First-principles data

Calculations on a W-on-C substitution (WC) in 3C-SiC (q = +4, W displaced from the lattice site on relaxation, similar to a vacancy–interstitial complex, without phonon–carrier scattering) with HSE06 (partly with r2SCAN force constants) + T-matrix and Boltzmann transport (remark: the same calculation in r2SCAN missed its lab check on dopants that give free carriers; the defect's scattering is probably a little low; may not be converged in the phonon mesh) yield a lattice thermal conductivity at 300 K (1e17 defects/cm³) of 533 W/(m K), a lattice thermal conductivity at 300 K (1e18 defects/cm³) of 480 W/(m K), a lattice thermal conductivity at 300 K (1e19 defects/cm³) of 297 W/(m K) and a lattice thermal conductivity at 300 K (1e20 defects/cm³) of 101 W/(m K).

With r2SCAN+rVV10, we obtain for a bilayer of MoSSe (S-Mo-Se from the bottom) with its upper layer shifted 7/12 of the cell's long diagonal from AbA AcA stacking (sites lettered from the bottom, anions in capitals, AbA BaB is at 1/3) (remark: not checked against measurements) an energy relative to AbA BaB stacking of 21.35 meV per unit cell, an interlayer spacing between the facing atomic planes of 3.298 Å and an electrostatic potential step (vacuum above minus below) of 1385.3 mV.

With ωB97X-D3(BJ), we obtain for gaseous CrO2Br2 (name: dibromodioxochromium) a Hirshfeld charge on the Cr atom of 0.64 e, a Hirshfeld charge on each O atom of -0.23 e and a Hirshfeld charge on each Br atom of -0.09 e.

Calculations on a defect pair of a Zr-on-Hf substitution and a H interstitial (Zr_{Hf}–H_{i}) in monoclinic HfO2 in P21/c, No. 14 (total magnetic moment 1 μB for q = 0 and 0 μB for q = -1, metastable configuration at q = 0) with DFT-HSE06 (remark: one charge is never the lowest (negative U); the host also self-traps holes; such energies were too low in their lab check) yield a vertical emission energy if radiative (hole capture at charge -1) of 0.99 eV and a vertical photoionization energy (hole release from charge 0) of 4.65 eV.

Calculations on graphene with an adsorbed Pd_5 cluster (most stable cluster geometry obtained, surface reaction not included) with rev-vdW-DF2 (remark: the same calculation in r2SCAN+rVV10 missed its lab check) yield a binding energy per atom against isolated adatoms (positive if bound) of 0.86 eV, an energy to detach one atom as an isolated adatom of 1.35 eV, an energy per atom relative to the bulk metal of 1.85 eV, a binding energy per atom against free atoms (positive if bound) of 2.18 eV and an energy to split into adsorbed clusters of 3 and 2 atoms of 2.38 eV.

With B3LYP-D4/C-PCM, we obtain for the first reaction intermediate formed when H3PO4 breaks the Si-N bond of Si(NH2)3-NHBH2 (a model cluster for SiBN) in water (3 further explicit waters, etchant at 1 mol/L, associative path; at this point: adduct) a Si-N distance (bond to the leaving group) of 1.755 Å, a Si-O distance (new bond) of 1.668 Å and an angle between the new bond and the bond to the leaving group of 112 degrees.

With DFT-r2SCAN, we obtain for wurtzite-type Al0.67Sc0.33N with boron substituted on 16.7% of the cation sites (cell relaxed to zero stress, single Al24Sc16B8N48 SQS, all units switched together via the layered hexagonal phase) (remark: not checked against measurements) a switching barrier of 197.1 meV per formula unit and an energy of the reversed state relative to the start, with the dopants left in place of 27.8 meV per formula unit.

Calculations on the reaction Me-amd* + HI* → HMe-amd* + I* on Ni(111) (HMe-amd: N,N'-dimethylacetamidine, Me-amd: N,N'-dimethylacetamidinate) with harmonic transition-state theory on r2SCAN+rVV10//rev-vdW-DF2 (remark: the same calculation in rev-vdW-DF2 missed its lab check on barriers) yield a log10 of the forward rate constant in s⁻¹ (200 °C, per site at unit coverages) of 10.4, a log10 of the forward rate constant in s⁻¹ (300 °C, per site at unit coverages) of 10.8, a log10 of the forward rate constant in s⁻¹ (400 °C, per site at unit coverages) of 11.1 and a log10 of the backward rate constant in s⁻¹ (300 °C, per site at unit coverages) of -1.7.